LAK with a full core hole on r²SCAN geometries gives an O atom (neighbours Ga at 1.87 Å (which has 4 O), Zn at 1.92 Å (3 O), Zn at 2.08 Å (4 O), Zn at 2.19 Å (5 O)) in amorphous InGaZnO₄ (defect-free, quenched sample 8, 1 eV broadening, energy scale calibrated to ZnO's measured peak) (remark: not checked against measurements; a learned potential made the glass) a maximum cross-section σ_max of the 1st of 2 O K-edge absorption peaks of 1.15 Mb and an O K-edge XAS peak cross-section (peak 2 of 2) of 0.60 Mb.